* ordered InP0.5As0.5(11-20) slab [P3m1, No. 156], 4.2 Å slab: BLYP (remark: doubtful: it includes the strain energy of another functional's geometry) surface energy 0.25 J/m²
* Al2AsInP2 [P3m1, No. 156]: LDA calculated band gap 1.35 eV
* Al2SbBi [P-4m2], neutral Al vacancy, 32-atom cell, from the pure elements: RPBE (remark: doubtful: it includes the strain energy of another functional's geometry) formation energy 0.60 eV
* CrMoN4W2 [Cm, No. 8], C(N) (next to 3 Cr and 3 W), 1/12 substitution: optB88-vdW density of states within about 0.4 eV of the Fermi level 0.559 states/eV per atom, spin polarisation near the Fermi level 11.80 %, largest spin moment on one atom 1.042 μB
* Co4NbTi [F-43m, No. 216], Hf(Nb), 1/4 substitution: optB88-vdW density of states within about 0.4 eV of the Fermi level 1.433 states/eV per atom
* S8Sn3Ti [R-3m, No. 166], Ti(i)^0, 24-atom cell, chemical potentials of the pure elements: LDA (remark: doubtful: it includes the strain energy of another functional's geometry) formation energy -3.22 eV
* Be3MgO4 [P3m1, No. 156]: PBE shear modulus (Hill average) 78.96 GPa, Young's modulus (Hill average) 205.1 GPa, elastic constant C11 294.2 GPa, elastic constant C12 101.7 GPa, elastic constant C13 88.03 GPa
* InN4ScY2(100) slab [I4/mmm, No. 139], 7.2 Å slab: LDA electron affinity 3.43 eV
* TaWMoS6 [Cm], sheet, 1 layer: PBE+D3(BJ) work function 5.73 eV
* ordered GaP0.5As0.5(11-20) slab [P3m1, No. 156], 3.9 Å slab: PBEsol mean distance to the nearest neighbour 2.315 Å, distance between the film's outermost nuclei 2.550 Å, shortest distance between two atoms 2.285 Å
* NaCu3TiSe4 [P-43m]: MACE-MPA-0 (machine-learned potential) formation energy -0.70 eV per atom
* C2FV3 [P-4m2, No. 115], Sn(V) (4-fold site), Sn doping level: 16.7%: SCAN density of states within about 0.4 eV of the Fermi level 0.420 states/eV per atom, spin polarisation near the Fermi level 20.75 %, net spin moment of the cell 4.89 μB, largest spin moment on one atom 1.233 μB
* ordered Ge1.5Si1.5N4 [C2, No. 5], V(N)^0 (site 4 of 4), 28-atom cell, chemical potentials of the pure elements: PBE (remark: doubtful: it includes the strain energy of another functional's geometry) formation energy 3.97 eV
* 2H-SSeW, two-dimensional (2D) nanosheet, 2L: PBE+D3(BJ) mean distance to the nearest neighbour 2.454 Å, height between the outermost atoms 9.511 Å, mean spacing of the layers 6.247 Å
* perovskite lanthanum scandate(100) slab, 5.8 Å slab: PBEsol electron affinity 2.02 eV
* hexagonal lithium iodate, V(O)^0, calculated in a cell of 30 atoms: PBE largest shift of a host atom 0.287 Å
* rocksalt barium selenide: PBE+D4 calculated smallest direct gap 2.240 eV [experimental value: smallest direct gap 3.66 eV (NaCl type, single crystal, 2 K, direct gap at X point)]
* L12 ScPd3 [Pm-3m], (111) surface, 6.8 Å film: WC (remark: doubtful: it includes the strain energy of another functional's geometry) surface energy 1.76 J/m²
* SbGaSe2Te [C2/m], sheet, 2 layers: r2SCAN+rVV10 calculated smallest direct gap 0.808 eV
* potassium tellurite [P-3, No. 147]: LDA calculated band gap 3.45 eV
* zincblende zinc(II) sulfide(110) slab [F-43m, No. 216], 17.0 Å slab: PBEsol mean distance to the nearest neighbour 2.294 Å, distance between the film's outermost nuclei 15.45 Å, shortest distance between two atoms 2.246 Å
* δ-WN [P-6m2], Nb substituting for W, 1 in 18: PBE density of states within about 0.4 eV of the Fermi level 0.492 states/eV per atom
* Cd2HgSeTe2(11-20) slab [P3m1, No. 156], 6.7 Å slab: r²SCAN calculated band gap 1.58 eV
* O3PdSr2(001) slab [Immm, No. 71], 19.1 Å slab: rev-vdW-DF2 electron affinity 2.87 eV
* MoS2Se2Ta [P3m1, No. 156], V(S)^0 (next to 3 Mo), calculated in a cell of 24 atoms: PBE+D3(BJ) mean outward shift of the defect site's first shell of neighbours -0.018 Å, largest shift of a host atom 0.073 Å
* In3P2As [Imm2], (100) surface, 8.4 Å film: PBE electron affinity 3.69 eV
* Si2N2O [Cmc21], Se substituting for N, 1 in 12: PBE calculated widest gap near the Fermi level 2.522 eV, calculated gap between filled and empty levels 0.912 eV
* NbS2Se2Ta [P-6m2, No. 187], Sc(Nb), 1/4 substitution: PET-OMat-S (machine-learned potential) (remark: doubtful: it includes the strain energy of another functional's geometry) substitution energy -0.43 eV
* Ta2O5 [Pmmn], N substituting for O (site 3 of 3), 5% N: rSCAN calculated gap between filled and empty levels 1.515 eV
* Zr2IrAuSn2 [R3m], neutral Sn vacancy (10-fold site), 24-atom cell: PBEsol mean outward shift of the defect site's first shell of neighbours -0.005 Å, largest shift of a host atom 0.074 Å
* Cs2NiO2 [I4/mmm], (110) surface, 12.3 Å film: PBE largest spin moment on one atom 1.131 μB
* t-hafnium dioxide, V(Hf)^0, calculated in a cell of 24 atoms: LDA net spin moment of the cell 4 μB, largest spin moment on one atom 0.582 μB